DFT results

(110)-oriented pyrite-type iridium oxide surface, film thickness 6.9 Å | r²SCAN+D3(BJ)-ATM | DOS within ~0.2 eV of EF: 0.613 states/eV per atom